First-principles data

A cadmium-on-carbon substitution in β-SiC (charge state +1, 3 unpaired electrons, free-carrier scattering neglected, defect concentration 1 × 10²⁰ cm⁻³) was studied in r²SCAN + T-matrix and Boltzmann transport (remark: this method missed its lab check on dopants that give free carriers; the defect's scattering is probably a little low; leaves out scattering by the defect's spin or reorientation; may not be converged in the phonon mesh), where its κ_L (300 K, defect IFC perturbation only) equals 247 W m-1 K-1.
F on Si's site in diamond cubic Si (Fd-3m) (charge +1, F relaxed off the site, no free-carrier scattering) was studied in r²SCAN + T-matrix and Boltzmann transport (remark: this method missed its lab check on dopants that give free carriers; rough, as an atom is too loosely held to be harmonic), where its lattice contribution to the thermal conductivity at 300 K with 1 × 10¹⁷ defects per cm³ equals 162 W m-1 K-1, its lattice thermal conductivity at 300 K for a defect concentration of 1 × 10¹⁸ cm⁻³ equals 149 W m-1 K-1, its phonon thermal conductivity at 300 K and a defect density of 1 × 10¹⁹ cm⁻³ equals 105 W m-1 K-1 and its lattice thermal conductivity (LTC) with 1 × 10^20 defects/cm^3 at T = 300 K equals 44.3 W m-1 K-1.
Within HSE06 (partly with r²SCAN force constants) + T-matrix and Boltzmann transport, a molybdenum-on-aluminum substitution in wurtzite AlN (N_defect = 1e20 cm^-3, charge state +3, free-carrier scattering omitted) (remark: the same calculation in r2SCAN missed its lab check on dopants that give free carriers; the defect's scattering is probably a little low; from a small supercell, whose images affect the defect strongly) is found to have a κ_lat perpendicular to c at 300 K of 122 W m-1 K-1 and a lattice contribution to the thermal conductivity in the c direction at 300 K of 115 W m-1 K-1.
Within PBEsol (partly with r²SCAN force constants) + T-matrix and Boltzmann transport, a tantalum-on-gallium substitution in cubic GaAs (charge state 0, 2 unpaired spins, defect concentration 1e20 cm⁻³) (remark: the same calculation in r2SCAN missed its lab check; leaves out scattering by the defect's spin or reorientation; from a small supercell, whose images affect the defect strongly) is found to have a k_L (T = 300 K, boundary scattering length 20 nm) of 4.87 W m-1 K-1, a k_L (T = 300 K, boundary scattering length 100 nm) of 9.01 W m-1 K-1 and a k_L (T = 300 K, boundary scattering length 1000 nm) of 14.8 W m-1 K-1.
A nitrogen-on-oxygen substitution in ZnInGaO4 (R3m, no. 160) (ordered structure, O site coordinated by 3 Ga and 1 Zn, -1 charge state, electron-phonon scattering neglected, defect concentration 1×10²⁰ cm⁻³, directionally averaged) was studied in HSE06 (partly with r²SCAN force constants) + T-matrix and Boltzmann transport (remark: the same calculation in r2SCAN missed its lab check on dopants that give free carriers; the real, disordered material conducts heat much less well), where its lattice thermal conductivity κ_L at 300 K in the mass-only approximation for defect scattering equals 25.4 W m-1 K-1.
Within r²SCAN + T-matrix and Boltzmann transport, a gold-on-gallium substitution in hexagonal GaN (charge state +1, 3 unpaired electrons, free-carrier scattering neglected, defect concentration 1 × 10²⁰ cm⁻³, directionally averaged) (remark: this method missed its lab check on dopants that give free carriers; the defect's scattering is probably a little low; leaves out scattering by the defect's spin or reorientation) is found to have a κ_L (300 K, defect IFC perturbation only) of 133 W m-1 K-1.